DFT results

rVV10 run on CoMn2S2O4 (Cm), uniaxial strain ε = -0.8% along [010] finished: calculated band gap Eg = 0.00 eV
vdW-DF2 run on ZnAu3La4 (Pmm2) finished: V/N = 30.7 Å³/atom
LDA (VWN) run on SbNiF6 (R-3), at 3 GPa finished: net magnetic moment μ = 0.16 μB/atom
TM run on Y2AuPd3 (P4mm) finished: V/N = 19.2 Å³/atom